First-principles data

SCAN gives HfZrMoZn in P4mm a mean density of states in a window of roughly ±0.2 eV centred on EF of 0.859 states/eV per atom and a mean carrier speed at the Fermi energy of 3.883 10⁵ m/s.
HSE06 gives Y4PSbBi2 in P2/m a heat of formation of -1.34 eV atom⁻¹.